First-principles data

At the r2SCAN level, a Ga atom (bonded to 4 O; 3.43 Å from the defect) at an O vacancy (charge +2; the missing O was bonded to 1 Ga and 2 Zn; nearest metals Zn at 2.1 Å, Zn at 3.1 Å, Zn at 3.3 Å, Zn at 3.4 Å and In at 3.4 Å) in underdense amorphous InGaZnO<sub>4</sub> of density 5.24 g/cm³ (remark: such values missed their lab check; a learned potential made the glass; includes a lasting rearrangement of the glass) shows a gallium-71 quadrupolar coupling C_Q of -8.2 MHz and an EFG asymmetry parameter η of 0.83.